[HSE06 on r2SCAN geometries] amorphous multicomponent oxide with In, Ga and Zn cations in a mole ratio of 2:1:1, O atom (bonded to 2 In and 1 Ga; 2.56 Å from the defect) at interstitial H (charge +1; as a hydroxyl; nearest metals In at 2.7 Å, In at 2.7 Å, In at 2.8 Å, In at 3.2 Å and Ga at 3.4 Å) (remark: such values missed their lab check; a learned potential made the glass): electric quadrupole coupling constant C_Q of the O-17 nucleus = 5.34 MHz
[ωB97M-V/C-PCM//B3LYP-D4 with no outer waters and a literature proton hydration energy] the aqueous equilibrium [Ga(NH3)2(H2O)4]³⁺ ⇌ [Ga(NH3)2(OH)(H2O)3]²⁺ + H⁺ (remark: the same calculation in ωB97M-V/SMD missed its lab check): dissociation constant (pKa, 25 °C) = -7.9